Simulation summary

Calculations on a Si atom (in Cl3Si; bonded to 3 Cl, and to Si of the surface) of reacted SiCl4 (split into Cl3Si (on Si) and Cl (on Si)) on adsorbate-free Si(100) with buckled Si-Si dimers in a p(2×2) arrangement (coverage 0.85 per nm²) with PBEsol ΔSCF on r2SCAN+rVV10 geometries (remark: its lab check passed, but had no case like this; other products may be lower) yield a core-level Si 2p3/2 binding energy (from the vacuum level of the adsorbate-free surface, calibrated to one measured line) of 107.17 eV and a core-level Si 2p3/2 binding-energy shift (relative to the substrate's own line) of 2.83 eV.